DFT results

Compound	System	Theory	Remark	Result
elementary step HCOOH* → HCO* + OH* over Mo(110) in the presence of 2.7 preadsorbed CH2CHCH2 species per nm²	cell cross-section 1.12 nm^2	r2SCAN+rVV10//rev-vdW-DF2	the same calculation in rev-vdW-DF2 missed its lab check on clean surfaces' barriers	reverse activation barrier from the separately adsorbed products 1.93 eV; energy of the transition state relative to the gas-phase reactant -1.43 eV; energy of the transition state less that on the clean surface, both relative to the gas 0.22 eV
reaction Al(N(CH3)3)* → Al* + N(CH3)3* on Rh(111) precovered with 9.9 AlCl per nm²	cell cross-section 1.01 nm^2	rev-vdW-DF2	this method missed its lab check on clean surfaces' barriers; the layer rearranges into a higher form than its reference, and a lower one may exist; the saddle has no imaginary mode on a rigid slab; the surface itself rearranges	reverse activation barrier from the separately adsorbed products 1.06 eV
RuOF* dissociation to RuO* + F* on B/Ru(0001) with 23.6 B atoms/nm²	cell cross-section 1.02 nm^2	r2SCAN+rVV10//rev-vdW-DF2	the same calculation in rev-vdW-DF2 missed its lab check on clean surfaces' barriers; the surface itself rearranges; the layer rearranges into a lower form than its reference; the layer has a lower arrangement that the search missed; the search may have missed a lower arrangement of the layer; only an estimate, as no saddle converged	reverse activation barrier from the separately adsorbed products 0.97 eV